Simulation summary

Crystal & Space group & System & Method & Remark & Result \\
\hline
Al₃Ti(110)-Al surface carrying an atomic H adlayer & - & supercell area of 1.4 nm² & r2SCAN+rVV10//rev-vdW-DF2 & not checked against measurements & average formation energy per adsorbate at a coverage of 15.0 nm⁻², relative to gas-phase H₂ -0.14 eV; average formation energy per adsorbate at a coverage of 17.1 nm⁻², relative to gas-phase H₂ -0.14 eV; average formation energy per adsorbate at a coverage of 21.4 nm⁻², relative to gas-phase H₂ -0.12 eV \\
free-standing (100) slab of polar orthorhombic (Pca21) ZrO₂ with 6 cation layers & - & c as the polar axis, 1 O removed from each side per 26 Å² cell, 2 F added for every O removed & one-shot HSE06 on r2SCAN+rVV10 orbitals and geometries & not checked against measurements; the k-mesh can miss a band edge & IP (average of both sides) 9.06 eV; electron affinity χ (two-surface average) 3.25 eV; computed band gap (counting any surface states) 5.82 eV \\
two-atom system of uncharged Ne and Kr in free space & - & zero of energy at infinitely separated atoms, lowest electronic state obtained & scalar-relativistic CCSD(T) & the same calculation in r2SCAN missed its lab check on noble gases' repulsion below 80 eV & interatomic potential energy U(r) at r = 0.15 Å 11869.1 eV; interatomic potential energy U(r) at r = 0.2 Å 6945.0 eV; interatomic potential energy U(r) at r = 0.25 Å 4405.5 eV; interatomic potential energy U(r) at r = 0.3 Å 2895.7 eV; interatomic potential energy U(r) at r = 0.35 Å 1971.2 eV; interatomic potential energy U(r) at r = 0.4 Å 1388.1 eV \\
monolayer MoS2, after replacing 8.6 S per nm² by O & - & removal of one surface atom as SO2(g), 1.40 nm² cell & HSE06//r2SCAN+rVV10 & not checked against measurements; an upper bound & energy of removal at the most favourable site found, using surface ligands where any are needed 8.17 eV \\
bare a-InGaZnO₄ & - & surface Zn atom (bonded to 3 O, and to Cl of the adsorbate; 1.6 Å below the adsorbate-free surface's top heavy atom; one of 2 alike) beside reacted MoO2Cl2 (split into ClMoO2 (on Ga and O) and Cl (on Zn)), surface coverage 0.86 nm⁻² & r2SCAN on r2SCAN+rVV10 geometries & one small patch, and a learned potential made the glass; other products may be lower & Q_Bader of Zn (ground state) 1.28 e; Bader atomic charge q(Zn) in the core-hole final state, hole charge counted 1.86 e; initial-state ΔBE(Zn 2p3/2) range across like atoms (max − min) 0.14 eV \\
heavily doped InAs (F-43m) with 1.56% substitution of As by S ([S] = 2.8×10²⁰ cm⁻³) & - & neutral dopants in a periodic supercell, lattice constants fixed at the undoped r2SCAN+rVV10 values, without SOC & TASK on r2SCAN geometries & not checked against measurements & computed host Eg without dopants 0.655 eV \\
Mo interstitial in a-Al₂O₃ & - & charge +3 e, most stable site in each amorphous cell, cell-averaged & r2SCAN meta-GGA & this method missed its lab check; a learned potential made the glass & nearest-neighbor distance of Mo 2.05 angstrom \\
w-Al₀.₆₇Sc₀.₃₃N:(Ca,O) with Ca substituting 2.08% of cations and O substituting 2.08% of anions & - & zero stress, one Al₃₁Sc₁₆CaN₄₇O special quasirandom structure (SQS) & r2SCAN meta-GGA & the same calculation in r2SCAN+rVV10 missed its lab check & high-frequency dielectric constant perpendicular to the c axis 4.95; electronic contribution-only relative permittivity ε∞,33, 3 ∥ c 5.17 \\
thermal (plasma-free) ALD of Mo on Mo(110), Mo(CH₂CHCHCH₂)₃ + H₂O chemistry & - & doses: 10 Pa for 2 s then 100 Pa for 10 s, with 5 s purges & a mean-field microkinetic model on optB88-vdW//rev-vdW-DF2 (worse than guessing on published processes) & this model missed its lab check; the precursor already loosens a ligand as it lands; the model has no sink for the precursor's carbon, so any that stays limits growth; saturation is unsure, as dense layers rebuild the surface; self-limited growth, with solid MoC favoured & net growth per cycle (GPC) of Mo at 400 °C 0.54 atoms/nm² \\
O-O dimer formed by self-trapped holes (peroxide, defect charge +2) in an amorphous oxide with cation ratio In:Ga:Zn = 3:2:1 & - & on atoms at most a few Å from an O site at the VB maximum, starting bond distances to Zn/Zn/In = 1.89/1.95/2.00 Å & HSE06 hybrid DFT & a learned potential made the glass; not checked against measurements, and a related check on crystals missed; one site in one model & (0/2+) charge transition level below the CBM 1.66 eV; (0/2+) charge transition level above the VBM 0.88 eV \\
CH₃CHCHCH₂ on Rh(111) & - & - & optB88-vdW//rev-vdW-DF2 & the same calculation in rev-vdW-DF2 missed its lab check & E_f (vs. CH₄(g), H₂(g)) 2.13 eV \\
otherwise H-covered Si(001)-2×1 & - & band of the symmetric Ge-H stretch of GeH3 bonded to Ge (one mode per cell) at the reacting site after the step Ge2H6(g) → GeH3* + GeH3* (at neighbouring atoms of two dimers in one row (bare Si and bare Ge)), 2.4 nm² cell & DFT (PBEsol) & not checked against measurements; the product may have lower forms & IR intensity per cell from the dynamic dipole normal to the surface 0.0 km/mol \\
O_i defect in amorphous In-Ga-Zn oxide, cation ratio In:Ga:Zn = 5:1:6 & - & at a site where it rests at charge 0 as a peroxide ion, with O bonded to In at 2.17 Å, Zn at 2.21 Å, In at 2.55 Å, and O bonded to In at 2.13 Å, In at 2.38 Å, In at 2.41 Å, Fermi level at the conduction band minimum, against ½O2 & HISS & a learned potential made the glass; not checked against measurements, and a related check on crystals missed; a single hole may be bound too weakly; one site in one model & energy of formation for charge state -1 0.14 eV \\
Cu(111) (clean surface) & - & tricarbonyl(trimethylenemethane)ruthenium adsorbed on a full inhibitor layer of methanesulfonic acid (bound by MeSO3H → CH3SO3* + ½ H2; 5.4 per nm²), less one molecule per cell,, 10 Pa gas pressure, 1.48 nm² cell & transition-state theory on r2SCAN+rVV10 & not checked against measurements; the reference layer relaxed to a lower form; with estimated vibrations & log10 of the equilibrium site occupancy (fraction of sites) by the intact molecule at 250 °C, neglecting reactions -8.4 \\
m-HfO₂ & - & native hafnium interstitial, spin magnetic moments of 0 and 1 μB in charge states 0 and -1, respectively & r2SCAN meta-GGA & - & configuration coordinate displacement ΔQ for the 0/-1 transition 9.36 amu^½ Å; peak atomic displacement for the 0/-1 charge-state pair 0.60 angstrom \\
gaseous dimethoxydimethylsilane (SiMe2(OMe)2) & - & Si atom (bonded to 2 O and 2 C), gas phase, single molecule & r2SCAN ΔSCF on r2SCAN+rVV10 geometries & - & vacuum-referenced Si 2p3/2 core-level binding energy calibrated against one experimental peak 106.82 eV; Si 2p3/2 core-level shift with respect to Si bound to 4 H atoms in gaseous SiH₄ -0.28 eV; initial-state contribution to the silicon 2p3/2 chemical shift from silicon with 4 bonded hydrogen neighbours in SiH₄ vapour 0.03 eV; final-state contribution to the Si 2p3/2 core-level shift relative to Si bonded to 4 H in gas-phase SiH₄ -0.31 eV \\
bare Ge(100) in the p(2×2) buckled-dimer reconstruction & - & reaction GeCl4 → GeCl3* + Cl*, 10 Pa gas pressure, 1.28 nm² cell & transition-state theory on optB88-vdW//r2SCAN+rVV10 & r2SCAN+rVV10 missed its lab check on sticking probabilities; a lower path may exist & activation energy of the reaction from the adsorbed state, from the local Arrhenius slope at 250 °C 0.23 eV; decadic logarithm of the rate coefficient in s⁻¹ for reaction out of the adsorbed state at 250 °C 10.0; log10 of the backward rate constant (s⁻¹) at 250 °C -8.5; lg of the reactive collision probability at the surface at 250 °C -1.4 \\
aqueous cleavage of the Si-O bond of SiF2-O in the ring SiF2O(SiH2O)4 (a cluster model of SiO2) by HF2⁻ & - & associative pathway, 3 additional explicit waters, etchant concentration 1 mol/L & ωB97M-V/SMD//B3LYP-D4 & this method missed its lab check & electronic energy ΔE of the third reaction intermediate (adduct) measured from the separated reactants -102.3 kJ mol⁻¹; electronic energy of the fourth transition state (Si–O bond breaking) with respect to the isolated reactants -81.4 kJ mol⁻¹; electronic energy change from the isolated reactants to the product complex -93.1 kJ mol⁻¹ \\
Pca2₁ ZrO₂ with 3.12% Sr on cation sites, compensated by vacancies on 1.56% of O sites & - & (001) film, εxx = εyy = -1%, single SQS cell (Zr₃₁SrO₆₃) & r2SCAN+rVV10 & - & cell volume normalized per cation site 33.70 Å^3; mean polar displacement of the anions from their fluorite sites 0.291 angstrom; average in-plane stress (positive = tensile, negative = compressive) -4.4 GPa \\
w-ZnO:Be with Be at 8.33% of cation sites & - & zero stress, one Zn₄₄Be₄O₄₈ special quasirandom structure (SQS) & HSE06 hybrid DFT & not checked against measurements & static dielectric constant perpendicular to c at fixed strain 8.20; static dielectric constant parallel to c at constant strain, ε∥^S 9.15 \\
wurtzite GaN & P63mc & Sr on Ga's site, charge -1, no free-carrier scattering, 1e20 defects/cm³ & HSE06 (partly with r2SCAN force constants) + T-matrix and Boltzmann transport & the same calculation in r2SCAN missed its lab check on dopants that give free carriers; the defect's scattering is probably a little low; from a small supercell, whose images affect the defect strongly & lattice thermal conductivity perpendicular to the c axis at 300 K 102 W/(m·K); lattice thermal conductivity along the c axis at 300 K 97.0 W/(m·K) \\
TiO₂ (anatase, 8 f.u. cell, 1 S in place of O) & - & stress-free, space group Cm, the ideal anatase cell's axes a ≤ b, single domain at 0 K and fixed strain & DFT-LDA & the same calculation in r2SCAN+rVV10 missed its lab check; a very soft mode makes the permittivity uncertain along one axis; functionals give different space groups; the cell is polar, so this may be a frozen ferroelectric's response & smallest principal value of the zero-frequency dielectric tensor 28.0; middle eigenvalue of ε_static 39.8; static dielectric constant εs (largest principal component) 178 \\
SbI₃/hydroxylated α-Al₂O₃(0001), bridging OH density 15.3 nm⁻² & - & molecular adsorption, coverage 0.73 nm⁻² & rev-vdW-DF2//r2SCAN+rVV10 & not checked against measurements & ΔE_ads (negative means binding) -1.28 eV \\
two-atom system of uncharged Nb and In in free space & - & sign convention: + for a positive In end, state: lowest found & scalar-relativistic r2SCAN & - & dipole moment μ at an interatomic distance of 0.8 Å -4.59 D; dipole moment μ at an interatomic distance of 0.9 Å -5.06 D; dipole moment μ at an interatomic distance of 1 Å -5.58 D; dipole moment μ at an interatomic distance of 1.1 Å -5.87 D; dipole moment μ at an interatomic distance of 1.2 Å -5.66 D; dipole moment μ at an interatomic distance of 1.3 Å -6.10 D \\
atomic F adsorbed on Si-terminated Mo5Si3(110) & - & - & optB88-vdW//rev-vdW-DF2 & the same calculation in rev-vdW-DF2 missed its lab check & binding energy to the surface (negative if bound) -5.02 eV; E_f (vs. HF(g), H₂(g)) -1.23 eV \\
gaseous ZnH(SH)⁻ & - & doublet, anion of: hydrido(sulfanyl)zinc & ωB97X-D3(BJ) & - & r(Zn-H) (center to ligand) 1.632 angstrom; distance between Zn and S 2.325 angstrom; hydrogen–zinc–sulfur angle 120 deg \\
H⁻ production by DEA to gas-phase W(O)H₂ with W(O)H as the neutral fragment & - & - & CCSD(T)//ωB97X-D3(BJ) & not checked against measurements; some of this molecule's thresholds have a large triples correction & thermochemical reaction threshold ΔE(0 K) 2.59 eV \\
monoclinic Ga₂O₃ & - & tantalum on the gallium site, octahedral Ga site, +2 charge state & r2SCAN meta-GGA & - & on-site spring constant k_min of tantalum in the most compliant direction 26.6 eV/Å²; Ta self-force constant in the principal direction of intermediate stiffness 31.5 eV/Å²; largest eigenvalue of the on-site force-constant matrix of Ta 36.3 eV/Å² \\
a-SiC:H with 42 at.% H (modeled as Si₄₀C₄₄H₆₀) & - & one H2 molecule, permeation bottleneck of one glass cell, within a ring comprising 9 silicon and 9 carbon atoms, nearest atom of the undisturbed matrix 1.65 Å from the centre, shortest contact 1.85 Å, H to H & r2SCAN+rVV10 & the glass is a bond-switching model & hop length 4.8 angstrom; max. net displacement of a matrix atom in the diffusion jump 1.7 angstrom; ETS − E(shallower site) for that single hop at coarser settings 0.64 eV; diffusion barrier of that individual hop from its more stable site, with coarser settings 0.93 eV \\
amorphous In-Ga-Zn oxide (In:Ga:Zn = 1:2:1) & - & O atom (bonded to 1 In, 2 Ga and 1 Zn; 2.51 Å from the defect) at an O vacancy holding one H (charge -1; as H on metal; the missing O was bonded to 1 Ga and 3 Zn; nearest metals Zn at 1.7 Å, Zn at 1.8 Å, Zn at 2.3 Å, Ga at 2.8 Å and In at 3.5 Å) & r2SCAN meta-GGA & not checked against measurements; a learned potential made the glass; metals trap two of the electrons, and in HSE06 such forms are almost never as stable as charge +1; without the cell's charged background, about 0.2 eV higher per unit of positive charge; with the core hole its sign may differ & O 1s binding energy shift in the initial-state approximation, relative to the O mean in the pristine film 0.26 eV; defect-induced initial-state shift in the O 1s binding energy of the same atom 0.65 eV \\
AlH2(CH3) adsorbed on Al-terminated γ-TiAl(110) & - & - & detailed balance with unit sticking on optB88-vdW//rev-vdW-DF2 & the same calculation in rev-vdW-DF2 missed its lab check on binding energies & log10(k_des/s⁻¹) at 200 °C -2.9; log10(k_des/s⁻¹) at 300 °C 0.6; log10(k_des/s⁻¹) at 400 °C 3.0 \\
gas-phase reaction BH3 → BH2 + H & - & - & ωB97M(2)//PBE0-D3(BJ) & not checked against measurements & ΔH_rxn at 298 K 441.0 kJ mol⁻¹ \\